First-principles data

| crystal | symmetry | case | theory | E_vac − EF [eV] |
|---|---|---|---|---|
| hexagonal CoTbP | P63/mmc | (11-24) surface plane, no spin | r²SCAN | 3.60 |
| ScC | Pnma | (112) surface | r²SCAN | 3.51 |
| orthorhombic Ir4TaGe | C222 | (0 1 0) surface plane | r²SCAN | 4.66 |
| rhombohedral Ni3Sc | R-3m | (10-14) surface plane | r²SCAN | 3.54 |
| orthorhombic HgAuRe2Ti3 | Cmmm | (0 1 0) surface plane | r²SCAN | 4.54 |
| orthorhombic GaHf3Si2 | Cmcm | (1 1 3) surface plane | r²SCAN | 4.34 |
| NbMoSe | P4/nmm | (001) surface | r²SCAN+rVV10 | 4.05 |
| AcRu2Ge2 | Fddd | (110) surface | r²SCAN | 3.74 |
| Chevrel-phase Mo3Se4 | - | (10-11) surface plane | r²SCAN | 5.30 |
| CaLaGe3 | Cmcm | (150) surface | GGA-PBEsol | 3.13 |
| hexagonal Y2Nd3Ge3 | P63/mcm | (10-12) surface plane | r²SCAN | 3.32 |
| PdB | Cmcm | (010) surface | r²SCAN | 4.51 |
| orthorhombic WNaO3 | Cmcm | (0 1 0) surface plane | r²SCAN | 2.61 |
| orthorhombic Y4RbGe5 | Cmcm | (0 1 0) surface plane | GGA-PBEsol | 1.69 |
| cubic Sn2RuBa6 | Fm-3m | (1 1 0) surface plane | r²SCAN+rVV10 | 2.18 |
| KHf2S4 | P21/m | (201) surface | r²SCAN | 3.44 |